Simulation summary

According to PBEsol, Lu$_3$Y$_3$MoAs$_2$ in P$\bar{6}$2m, #189 has a bulk modulus B$_0$ of 72 GPa. According to r2SCAN, the (010) facet of In$_2$O$_3$ (indium sesquioxide) in Pnma, #62 (remark: perhaps lowered by a distortion) has a γ$_{surf}$ of 0.95 J m⁻². According to a search for surface states (r²SCAN+rVV10), Zn2Al2Te5 in C2 (remark: may differ on a face or cut of like energy) has a calculated energy range of the band gap covered by surface states of 0.01 eV, a calculated extent of occupied surface states into the band gap of 0.01 eV and a calculated extent of unoccupied surface states into the band gap of 0.01 eV. According to HSE06, BaBeSiO2F4 in P21 has a calculated minimum direct energy gap of 7.58 eV.